Calculated properties

formula, symmetry, method, remark, result
monoclinic SnNbO4, No. 8, r²SCAN, no self-trapped carrier was found, stabilization energy due to electron self-trapping 0.00 eV
ilmenite-type LiTaO3, -, r²SCAN, -, stabilization energy due to electron self-trapping 0.92 eV; self-trapped electron level depth 2.34 eV; self-trapping energy E_ST of an electron polaron on a metal or metalloid atom 0.92 eV
orthorhombic Sr4Sn3O10, No. 61, r²SCAN, no self-trapped carrier was found, stabilization energy due to electron self-trapping 0.00 eV
cubic Ba6ZrO8, No. 225, r²SCAN, no self-trapped carrier was found, stabilization energy due to electron self-trapping 0.00 eV